{"formula": "gaseous La(iPrCp)3⁻", "case": "doublet, rearranged, anion of: tris(isopropylcyclopentadienyl)lanthanum", "xc": "ωB97X-D3(BJ)", "Hirshfeld atomic charge of La [e]": 0.42, "Hirshfeld spin population on the La atom": 0.60}
{"formula": "gaseous LaH3⁻", "case": "doublet, anion of: lanthanum trihydride", "xc": "ωB97X-D3(BJ)", "Hirshfeld atomic charge of La [e]": -0.03, "Hirshfeld charge q(H) per atom [e]": -0.32, "Hirshfeld spin population on the La atom": 0.98, "unpaired spin population on each hydrogen from Hirshfeld analysis": 0.01}
{"formula": "gaseous LaMeCl2⁻", "case": "doublet, anion of: dichloro(methyl)lanthanum", "xc": "ωB97X-D3(BJ)", "Hirshfeld atomic charge of La [e]": 0.25, "methyl ligand Hirshfeld charge q(Me) [e]": -0.40, "Hirshfeld charge q(Cl) per atom [e]": -0.42, "Hirshfeld spin population on the La atom": 0.94, "Hirshfeld spin population on CH₃": 0.03, "unpaired spin population on each chlorine from Hirshfeld analysis": 0.01}
{"formula": "gaseous LaCl2(OMe)", "case": "name: dichloro(methoxo)lanthanum", "xc": "ωB97X-D3(BJ)", "Hirshfeld atomic charge of La [e]": 1.02, "Hirshfeld charge q(Cl) per atom [e]": -0.36, "Hirshfeld (stockholder) charge of coordinated methoxide [e]": -0.30}